compound  symmetry  case  theory  remark  result
C3H9ClPb  P21/m, monoclinic  -  r²SCAN+D3(BJ)  -  CBM effective mass 0.71 mₑ
Ca3 Co1 O1  Pm-3m, cubic  spins 120° spiral  HISS  doubtful  energy referenced to the solution from a parallel initial spin alignment 35.91 meV per Co atom
Ga5 Mg1 Pt4  Cm, monoclinic  +2% uniaxial strain along [001], other dimensions held  DFT (r2SCAN)  -  D(E) averaged from about 0.2 eV below to about 0.2 eV above EF 0.250 states/eV per atom; strain energy Es 4.142 meV atom⁻¹; uniaxial stress (tension positive) 3.896 GPa
MgMn2O8  P-3m1  -  r²SCAN+D3(BJ)  -  ΔEf -1.51 eV atom⁻¹
C50H56F4N4S2  P-1, triclinic  -  rVV10  doubtful  directionally averaged hole effective mass (harmonic mean) 4.476 mₑ
Cs2 P1 Sb1 Zn2  P-6m2, hexagonal  -  SevenNet-0 (machine-learned potential)  without LO-TO splitting  highest optical phonon frequency at Γ 196 cm^-1
Ni1 Pd1 Pt2 Zr4  Pm, monoclinic  -  DFT (r2SCAN)  -  shortest center-to-vertex distance in the Pt coordination polyhedron 2.744 Å; distance from platinum to the furthest atom in its first coordination sphere 2.929 Å
Zr6RuO  P-1  -  DFT (r2SCAN)  -  length of lattice vector a 5.057 Å; unit-cell parameter b 5.728 Å; lattice parameter c 5.845 Å; crystallographic density Dx 7.195 g/cm³; mean nearest-neighbour distance 2.321 Å
Mg3Ru2In2  R-3m  -  hybrid DFT (HSE06)  -  computed Eg 0.00 eV
Co2 Fe7 Mn3 Pd2  P4mm, tetragonal  -  SevenNet-l3i5 (machine-learned potential)  without LO-TO splitting  highest optical phonon frequency at Γ 342 cm^-1
Ni7 Sn1  Fm-3m, cubic  at 4.5 GPa  DFT (PBEsol)  -  magnetic moment 0.29 Bohr magnetons per atom
Al1 Ba2 P1 Sn1  P21/m, monoclinic  -  DFT (LDA)  -  mean atomic volume 32.6 Å3/atom
TiGeSe  P4/nmm  -  BEEF-vdW  -  ΔEf -0.72 eV atom⁻¹
In3GaNPAs2  Cm  -  PET-OMAD-S+D3(BJ) (machine-learned potential)  -  ΔEf -0.10 eV atom⁻¹
Ga2 In1 Sb5 Y2  I4mm, tetragonal  -  DFT (PBEsol)  -  mean atomic volume 26.7 Å3/atom
Fe4PtNi  P6/mmm  +2% biaxial strain in the (0001) plane, other dimensions held  DFT (PBEsol)  doubtful  magnetocrystalline anisotropy energy (positive for an easy axis) -0.134 meV atom⁻¹; Ku -1.812 MJ/m³